Computed values

According to HSE06, Cr_Si in 3C-silicon carbide (3C polytype, charge 0, spin 1, about Td symmetry, nucleus: Si with 4 C at 1.89 Å, 4.36 Å from the atom with the most spin, mean of 6 alike) (remark: the isotropic part lacks core polarization) has an isotropic ²⁹Si hyperfine coupling a of -0.47 MHz and an axial ²⁹Si hyperfine coupling b (A∥ = a + 2b) of -0.21 MHz.